Calculated properties

With r2SCAN, we obtain for Sr3Au6Ge2Si (P-3m1, No. 164) a ρλ product along the least favorable axis of 26.1 ×10⁻¹⁶ Ω m².

With r2SCAN, we obtain for Sr2RhSn8 (P4/mmm) a ρλ product along the least favorable axis of 46.4 ×10⁻¹⁶ Ω m².

With r2SCAN, we obtain for VWCo6 (P-6m2, No. 187) a ρλ product along the least favorable axis of 34.5 ×10⁻¹⁶ Ω m² and a degree of spin polarization of the current of -41 %.

With r2SCAN, we obtain for NbIrAl2 (P4/mmm) a ρλ product along the least favorable axis of 15.2 ×10⁻¹⁶ Ω m².

With r2SCAN, we obtain for Ca3Rh2Zn3 (Cmcm, No. 63) a ρλ product along the least favorable axis of 36.5 ×10⁻¹⁶ Ω m².

Calculations on Mn4Zn5 (I4/mmm, No. 139) with r2SCAN yield a ρλ product along the least favorable axis of 18.1 ×10⁻¹⁶ Ω m².

Calculations on Ni7Pt5 (P1, No. 1) with r2SCAN yield a ρλ product along the least favorable axis of 12.9 ×10⁻¹⁶ Ω m² and a degree of spin polarization of the current of 45 %.

Calculations on SrCaBi3 (Pnna, No. 52) with r²SCAN+rVV10 yield a ρλ product along the least favorable axis of 87.9 ×10⁻¹⁶ Ω m².

With r2SCAN, we obtain for LaMgCu2Ge2 (P-3m1, No. 164) a ρλ product along the least favorable axis of 17.4 ×10⁻¹⁶ Ω m².

Calculations on Y2ScPt3Si4 (P-4m2, No. 115) with r2SCAN yield a ρλ product along the least favorable axis of 60.7 ×10⁻¹⁶ Ω m².

Calculations on VCo6Zn5 (Cmmm) with r2SCAN yield a ρλ product along the least favorable axis of 35.2 ×10⁻¹⁶ Ω m².

With r2SCAN, we obtain for YAg3 (Pmmn, No. 59) a ρλ product along the least favorable axis of 23.4 ×10⁻¹⁶ Ω m².

Calculations on CaPd5P (P4/mmm, No. 123) with r2SCAN yield a ρλ product along the least favorable axis of 24.4 ×10⁻¹⁶ Ω m².

Calculations on TiV2Pt (P4_2/mmc, No. 131) with r2SCAN yield a ρλ product along the least favorable axis of 20.6 ×10⁻¹⁶ Ω m².

Calculations on Mo2NiPt8 (C2/m) with r2SCAN yield a ρλ product along the least favorable axis of 15.6 ×10⁻¹⁶ Ω m² and a degree of spin polarization of the current of -2 %.

Calculations on SrCaNiGa (R3m) with r²SCAN+rVV10 yield a ρλ product along the least favorable axis of 19.5 ×10⁻¹⁶ Ω m².